DFT results

crystal & theory & remark & result \\
\hline
neodymium oxytelluride (103) on hafnium trisulfide (001) & r²SCAN+rVV10 & - & separation work 0.397 J/m^2; shortest interfacial contact distance 2.93 Å; dipole-induced potential shift at the interface -0.286 eV \\
β-Ga1.25Al0.75O3/β-Al0.25In0.25Ga1.5O3, coherently strained to (001)-oriented β-Ga2O3 & a dielectric-dependent hybrid with spin–orbit coupling & this method failed a lab check: barrier for holes & valence-band offset (β-Ga1.25Al0.75O3 minus β-Al0.25In0.25Ga1.5O3) -0.0360 eV \\